DFT results

compound; symmetry; functional; net magnetization [μB/atom]
Zn₂WO₅; Cmcm, #63; r2SCAN; 0.00
LaCuZrN₂; P4/nmm, #129; r2SCAN; 0.00
SrPdIn₄; Cmcm, #63; r2SCAN; 0.00
Y2O2(O2); P21/c; r2SCANh; 0.00